{"formula": "amorphous indium gallium zinc oxide with an atomic ratio of In:Ga:Zn = 2:3:1", "case": "O atom (neighbours Ga at 1.81 Å (which has 4 O), In at 2.14 Å (5 O), In at 2.17 Å (4 O); 3.38 Å from the defect) at an O vacancy (charge 0; the missing O was bonded to 3 In; nearest metals In at 1.8 Å, In at 2.0 Å, In at 2.5 Å, Zn at 3.4 Å and Ga at 3.5 Å), broadening of 1 eV, energy axis shifted so the ZnO peak matches experiment", "xc": "r2SCAN with a full core hole", "remark": "such values missed their lab check; a learned potential made the glass", "oxygen K-edge XAS onset (0.25 Mb cross-section threshold) [eV]": 531.43, "center of gravity of the O K-edge absorption from 528 to 548 eV [eV]": 538.94, "O K-edge NEXAFS peak position (1st of 3) [eV]": 535.7, "E_peak (O K-edge XAS, 2nd of 3 peaks) [eV]": 537.6, "hν at O K-edge XAS peak 3 of 3 [eV]": 545.2}
{"formula": "HfSiO4", "sg": "I41/amd", "case": "Si on Hf's site next to Ti on Hf's site, charge -1, spin 1/2, about Cs symmetry, nucleus: Si with 5 O at 1.69 to 1.94 Å and 1 Si at 2.55 Å, part of the defect, 3.31 Å from the atom with the most spin", "xc": "PBEsol on HSE06 geometries", "spin density integrated over the atom's Voronoi cell [electrons]": 0.003}
{"formula": "ferroelectric orthorhombic hafnium dioxide", "case": "pair made of magnesium on the hafnium site and nitrogen on the oxygen site, charge +2, spin 1/2, on the O site with 3 Hf at a mean 2.10 Å, about C1 symmetry, nucleus: O with 4 Hf at 2.12 to 2.28 Å, 2.55 Å from the atom with the most spin", "xc": "PBEsol on HSE06 geometries", "remark": "the electron may be partly the host's own", "isotropic ¹⁷O HFCC [MHz]": -3.51, "anisotropic part b of the ¹⁷O hyperfine interaction (A∥ = a_iso + 2b) [MHz]": -2.97, "¹⁷O C_Q [MHz]": -1.37, "spin density integrated over the atom's Voronoi cell [electrons]": 0.018}
{"formula": "crystalline GaAs (F-43m) containing 6.25 Sn_As impurities per hundred As sites (1.4×10²¹ cm⁻³)", "case": "neutral dopants on a regular lattice, r2SCAN cell of the dopant-free crystal, SOC off", "xc": "TASK on r2SCAN geometries", "remark": "not checked against measurements", "free-hole density normalized to the dopant density (p/N_dop)": 1}
{"formula": "the reaction Si3H8* → SiH3SiH2SiH2* + H* on Ni/Si-terminated NiSi(111) precovered with 1.7 CH2CHCH2 per nm²", "case": "1.16 nm² cell", "xc": "optB88-vdW//rev-vdW-DF2", "remark": "not checked against measurements", "ΔE_rxn (species adsorbed separately) [eV]": -1.21}
{"formula": "cubic GaAl3P4", "sg": "P-43m", "case": "gold on the gallium site, ordered alloy, under the most favorable growth conditions for the defect, Δμ_Au = 0 eV and Δμ_Ga = -0.74 eV relative to the elemental phases", "xc": "r2SCAN with HSE06 band edges", "remark": "not checked against measurements", "E_f(q = +2, E_F = E_VBM) [eV]": 2.05, "E_f(q = +1, E_F = E_VBM) [eV]": 1.70, "E_f(q = 0, E_F = E_VBM) [eV]": 2.01, "E_f(q = -1, E_F = E_VBM) [eV]": 3.02, "E_f(q = -2, E_F = E_VBM) [eV]": 4.47, "defect formation enthalpy with the Fermi energy at midgap [eV]": 1.86}
{"formula": "wet-etch step in which HF2⁻(aq) cleaves the Si-Si bond of SiF3-SiF3 (cluster model of Si)", "case": "microsolvated by 3 extra waters, 1 mol/L etchant, associative route", "xc": "ωB97M-V/C-PCM//B3LYP-D4", "remark": "this method missed its lab check", "ΔG(separated reactants → reactant complex) at 25 °C [kJ mol⁻¹]": -22.3, "ΔG(INT1, adduct) at 25 °C relative to separated reactants [kJ mol⁻¹]": -55.0, "Gibbs free energy of TS2 (Si–F bond formation and 2 H transfers) relative to the separated reactants at 25 °C [kJ mol⁻¹]": -54.3, "G_rel of intermediate 2 (adduct, 25 °C, reference: reactants at infinite separation) [kJ mol⁻¹]": -66.4, "TS3 Gibbs energy relative to the reactant asymptote, Si-Si bond rupture, 25 °C [kJ mol⁻¹]": -33.5, "Gibbs free energy of intermediate 3 (bond cleaved, new group on the central atom) relative to the separated reactants at 25 °C [kJ mol⁻¹]": -46.4}
{"formula": "dissociation of adsorbed (CH3)2NNH2 into adsorbed CH3N(CH2)NH2 and H on CH2CHCH2-precovered Mo(110) (2.7 CH2CHCH2 per nm²)", "case": "1.12 nm² of surface per periodic cell", "xc": "optB88-vdW//rev-vdW-DF2", "remark": "the same calculation in rev-vdW-DF2 missed its lab check on clean surfaces' barriers; any barrier to entering the layer is left out", "apparent activation barrier, referenced to the gas-phase reactant [eV]": -0.59}
{"formula": "Zr(C2H4)Br3 adsorbed on Al-terminated D023-ZrAl3(110)", "xc": "RPBE//rev-vdW-DF2", "remark": "the same calculation in rev-vdW-DF2 missed its lab check", "energy of formation from Zr(s), HBr(g), CH4(g) and H2(g) [eV]": -3.28}
{"formula": "beta-trisilicon tetranitride", "case": "carbon on the silicon site, N↑ − N↓ equivalent to 0 μB at q = -2 and 1 μB at q = -3", "xc": "HISS", "remark": "one charge is never the lowest (negative U); one vibration describes it poorly; the carrier changes its orbital on the way; such barriers missed their lab check, and real ones can be far lower", "classical electron trapping barrier from configuration-coordinate potential energy curves, defect charge -2 before capture [eV]": 1.07}
{"formula": "bare Si(111), with adatoms and rest atoms (2×2)", "case": "etch step NF3(g) → F (on 1 Si) + NF2 (on 1 Si) (NF3 breaking its N-F bond), 1.54 nm² cell", "xc": "HSE06-D3(BJ)//r2SCAN+rVV10", "remark": "not checked against measurements", "E_a from the adsorbed state [eV]": 0.53, "E_TS − E_separated reactants [eV]": 0.37, "backward reaction barrier [eV]": 5.33, "max_(i<j) (E_j − E_i) along the reaction path [eV]": 0.53}
{"formula": "Al2SiO5 (amorphous)", "case": "reaction Al-O + HCl → Al-Cl + H-O of one molecule with one Al-O bond, one typical site with d(Al–O) = 1.75 Å, CN(attacked Al) = 4 O, CN(leaving O) = 1 Si + 2 Al, angles at O = 116° and 150° to this bond", "xc": "rev-vdW-DF2 on r2SCAN+rVV10 geometries", "remark": "the same calculation in r2SCAN+rVV10 missed its lab check on reaction energies; a learned potential made the glass; other bonds change too; the search is unsure in glasses with a metal; the attacked bond doesn't fully break", "reaction energy relative to the gas-phase molecule and the pristine glass (negative = exothermic) [eV]": 2.17}
{"formula": "rocksalt MgO/ZnO (001) superlattice", "case": "repeat unit of 2 then 1 cation planes, zero applied stress, space group I4/mmm, axes a ≤ b of the pseudocubic cell", "xc": "DFT (LDA)", "remark": "the same calculation in r2SCAN+rVV10 missed its lab check", "soft-mode frequency along the a axis [cm-1]": 339, "soft-mode wavenumber along b [cm-1]": 339, "frequency of the soft mode polarized along c [cm-1]": 259, "fraction of the a-axis ionic permittivity due to the soft mode": 0.64, "fraction of the b-axis ionic permittivity due to the soft mode": 0.64, "c-axis soft-mode contribution normalized to the c-axis ionic dielectric constant": 0.37}
{"formula": "self-trapped holes (a peroxide at charge +2) in amorphous Ga-Zn oxide (Ga:Zn = 5:1)", "case": "mean over sites at the top of the valence band", "xc": "HISS", "remark": "a learned potential made the glass; not checked against measurements, and a related check on crystals missed", "trap depth E_c − E_t (2+/0) [eV]": 3.03, "trap level E_t − E_v (2+/0) [eV]": 1.37}
{"formula": "anatase (titanium(IV) oxide)", "case": "manganese on the titanium site, charge 0, spin 3/2, about D2d symmetry, nucleus: Ti with 6 O at 1.91 to 1.99 Å, 3.02 Å from the atom with the most spin, mean of 4 alike", "xc": "DD-PBE0 on HSE06 geometries", "remark": "hardly checked against measurements for such a metal", "⁴⁷Ti isotropic hyperfine coupling constant [MHz]": -1.41, "⁴⁷Ti anisotropic hyperfine coupling b (A∥ = a + 2b) [MHz]": -0.24}
{"formula": "B on Hf's site in amorphous Hf41Si11N48", "case": "mean over sites", "xc": "RPBE on r2SCAN geometries", "remark": "not checked against measurements; a learned potential made the glass", "site-substitution energy against elemental bulk B and Hf [eV]": 2.59}